Simulation summary

Within HLE17, Ga<sub>2</sub>Se<sub>2</sub>S (space group Cm) (remark: doubtful) is found to have a hole mass (harmonic mean over directions) of 1.115 m_e. Hf2ZrSe4S2 (space group Cm) was studied in vdW-DF2, where its hole mass (harmonic mean over directions) equals 0.746 m_e. Within PBEsol, YAlAs<sub>2</sub> (space group P3m1) is found to have a hole mass (harmonic mean over directions) of 1.198 m_e. Within GLLB-SC, MgCd<sub>3</sub>Se<sub>2</sub>Te<sub>2</sub> (space group Amm2) is found to have a hole mass (harmonic mean over directions) of 0.295 m_e. Within WC, SnZnSe<sub>2</sub> (space group Cm) is found to have a hole mass (harmonic mean over directions) of 0.416 m_e. Within PBEsol, CsPbBiCl<sub>6</sub> (space group P312) (remark: doubtful) is found to have a hole mass (harmonic mean over directions) of 9.264 m_e. Within PBEsol+D3(BJ), Mg2SnGe2O8 (space group C2/m) is found to have a hole mass (harmonic mean over directions) of 2.812 m_e. Within PBEsol, monoclinic ordered Li2Te0.5Se0.5S2 (space group C2/m) is found to have a hole mass (harmonic mean over directions) of 0.808 m_e, a shear modulus (Hill average) of 15.59 GPa, a Young's modulus (Hill average) of 41.58 GPa, a Poisson's ratio (Hill average) of 0.334 and a longitudinal speed of sound in a polycrystal of 4.386 km/s.